Simulation summary

1. LiEuPSe4 in No. 40, recoil-free γ-ray resonance absorption by europium-151: r2SCAN+rVV10 Eu Mössbauer isomer shift with respect to EuF3 -12.3 mm/s, Eu quadrupole interaction eQV_zz -13.66 mm/s, EFG V_zz (Eu) -10.9 ×10²¹ V/m², EFG asymmetry parameter η at the Eu site 0.14
2. NaLaEuH6 in No. 143, recoil-free γ-ray resonance absorption by europium-151: r2SCAN meta-GGA Eu Mössbauer isomer shift with respect to EuF3 -10.0 mm/s, Eu quadrupole interaction eQV_zz -2.53 mm/s, EFG V_zz (Eu) -2.01 ×10²¹ V/m², EFG asymmetry parameter η at the Eu site 0.00
3. NaEuCr2O8 in No. 119, recoil-free γ-ray resonance absorption by europium-151: r2SCAN meta-GGA Eu Mössbauer isomer shift with respect to EuF3 0.8 mm/s
4. EuCdP2O7 in No. 2, recoil-free γ-ray resonance absorption by europium-151: r2SCAN meta-GGA Eu Mössbauer isomer shift with respect to EuF3 -13.8 mm/s, Eu quadrupole interaction eQV_zz -11.69 mm/s, EFG V_zz (Eu) -9.30 ×10²¹ V/m², EFG asymmetry parameter η at the Eu site 0.80
5. LiEuMo2O8 in No. 13, recoil-free γ-ray resonance absorption by europium-151: r2SCAN meta-GGA Eu Mössbauer isomer shift with respect to EuF3 1.5 mm/s
6. EuZn2Sb2 in No. 164, recoil-free γ-ray resonance absorption by europium-151: r2SCAN+rVV10 Eu Mössbauer isomer shift with respect to EuF3 -11.3 mm/s, Eu quadrupole interaction eQV_zz 1.33 mm/s, EFG V_zz (Eu) 1.05 ×10²¹ V/m², EFG asymmetry parameter η at the Eu site 0.00
7. EuIrAl4Si2 in No. 123, recoil-free γ-ray resonance absorption by europium-151: r2SCAN meta-GGA Eu Mössbauer isomer shift with respect to EuF3 -10.0 mm/s, Eu quadrupole interaction eQV_zz 8.17 mm/s, EFG V_zz (Eu) 6.50 ×10²¹ V/m², EFG asymmetry parameter η at the Eu site 0.00
8. EuGa2Se4 in No. 66, recoil-free γ-ray resonance absorption by europium-151: r2SCAN+rVV10 Eu Mössbauer isomer shift with respect to EuF3 -13.4 mm/s, Eu quadrupole interaction eQV_zz 6.57 mm/s, EFG V_zz (Eu) 5.23 ×10²¹ V/m², EFG asymmetry parameter η at the Eu site 0.60